formula	system	method	remark	log10 of the uptake rate on Cu(111) over that on SiO2 (350 °C)
bare Cu(111) versus amorphous SiO2 with 4.1 OH per nm²	initial uptake of tetraisopropoxohafnium with no inhibitor, precursor at 10 Pa	transition-state theory on r2SCAN+rVV10 (no better than guessing on published processes)	this method missed its lab check on sticking probabilities; first steps on ideal surfaces, not a film's selectivity; one patch of a glass that a learned potential made; the slab has a lower form; this approach missed its lab check on selectivity; uptake on Cu(111) may be too high	0.0